Calculated properties

| Compound | System | Theory | Remark | Result |
|---|---|---|---|---|
| fluorinated α-Al2O3(1-102), with 8.2 terminal F and 8.2 bridging F per nm² | recoil ejection of AlF from the surface, kick along the outward normal to the group AlF as a whole with ligands that it shared with its neighbours, which has 5 Al-O and 2 F-Al bonds to the surface and whose Al lies 3.19 Å below the highest atom, 1.22 nm² cell at 0 K | r2SCAN | not checked against measurements | frozen-atom removal energy (to take neutral AlF far away with every atom frozen) 14.90 eV |
| H-passivated Si(111) (one H per top-layer Si) after substitution of Cl for H at 2.6 nm⁻² | recoil ejection of Cl from the surface, momentum imparted along the outward normal to the topmost atom, Cl, held to the surface by 1 Cl-Si bond, 1.15 nm² surface cell at 0 K | RPBE on r2SCAN geometries | the same calculation in r2SCAN missed its lab check on differences between elements' cohesive energies | frozen-atom removal energy (to take neutral Cl far away with every atom frozen) 3.90 eV |
| (100) surface of TiN, initially bare, with 5.6 chlorine atoms added per square nanometer | recoil ejection of Cl from the surface, momentum imparted along the outward normal to the topmost atom, Cl, held to the surface by 1 Cl-Ti bond, 0.71 nm² surface cell at 0 K | PBEsol on r2SCAN geometries | not checked against measurements | frozen-atom removal energy (to take neutral Cl far away with every atom frozen) 4.27 eV |
| α-cristobalite SiO2(101) with 4.9 Si-H per nm² | recoil ejection of H from the surface, momentum imparted along the outward normal to the topmost atom, H, held to the surface by 1 H-Si bond, 1.63 nm² surface cell at 0 K | RPBE on r2SCAN geometries | not checked against measurements | frozen-atom removal energy (to take neutral H far away with every atom frozen) 4.12 eV |
| Si0.5Ge0.5(100)-(2×1), with one H on each dimer atom, then modified (added HF: 0.8 per nm²) | recoil ejection of SiHF from the surface, kick along the outward normal to the group SiHF as a whole, which has 2 Si-Si bonds to the surface and whose Si lies 1.47 Å below the highest atom, 1.22 nm² cell at 0 K | r2SCAN | not checked against measurements | frozen-atom removal energy (to take neutral SiHF far away with every atom frozen) 4.54 eV |
| bare GaP(110) | recoil ejection of P from the surface, kick along the outward normal to the P atom, which has 3 P-Ga bonds to the surface and lies 0.01 Å below the highest atom, 1.25 nm² cell at 0 K | RPBE on r2SCAN geometries | not checked against measurements | frozen-atom removal energy (to take neutral P far away with every atom frozen) 5.57 eV |
| fluorinated m-HfO2(-111) (18.3 F/nm²) | recoil ejection of O from the surface, kick 25° from the outward normal at a random open azimuth to the O atom, which has 3 O-Hf bonds to the surface and lies 1.84 Å below the highest atom, 1.31 nm² cell at 0 K | HSE06 on r2SCAN geometries | not checked against measurements | frozen-atom removal energy (to take neutral O far away with every atom frozen) 9.54 eV |
| clean Cu(111) + 4.6 Cl/nm² | recoil ejection of Cl from the surface, outermost surface Cl, 3-fold coordinated to Cu, kicked straight out along the normal, lateral cell area 0.66 nm², 0 K | RPBE on r2SCAN geometries | the same calculation in r2SCAN missed its lab check on differences between elements' cohesive energies | frozen-atom removal energy (to take neutral Cl far away with every atom frozen) 2.86 eV |
| β-Si3N4(0001) with 6.0 Cl and 6.0 NH per nm² | recoil ejection of H from the surface, kick along the outward normal to the H atom, which has 1 H-N bond to the surface and lies 1.01 Å below the highest atom, 1.50 nm² cell at 0 K | PBEsol on r2SCAN geometries | not checked against measurements | frozen-atom removal energy (to take neutral H far away with every atom frozen) 5.11 eV |
| clean W(110) + 10.6 F/nm² | recoil ejection of F from the surface, outermost surface F, 2-fold coordinated to W, kicked straight out along the normal, lateral cell area 0.85 nm², 0 K | r2SCAN+rVV10 on r2SCAN geometries | the same calculation in r2SCAN missed its lab check on differences between elements' cohesive energies | frozen-atom removal energy (to take neutral F far away with every atom frozen) 5.40 eV |
| clean Ru(0001) + 5.3 H/nm² | recoil ejection of H from the surface, outermost surface H, 3-fold coordinated to Ru, kicked straight out along the normal, lateral cell area 0.76 nm², 0 K | RPBE on r2SCAN geometries | the same calculation in r2SCAN missed its lab check on differences between elements' cohesive energies | frozen-atom removal energy (to take neutral H far away with every atom frozen) 2.67 eV |
| two-dimensional MoS2 monolayer | recoil ejection of S from the surface, kick 25° from the outward normal at a random open azimuth to the S atom, which has 3 S-Mo bonds to the surface and is outermost, 1.40 nm² cell at 0 K | RPBE on r2SCAN geometries | not checked against measurements | frozen-atom removal energy (to take neutral S far away with every atom frozen) 5.38 eV |